r²SCAN run on Zn6S5Te (Cm) finished: calculated Eg = 1.3 eV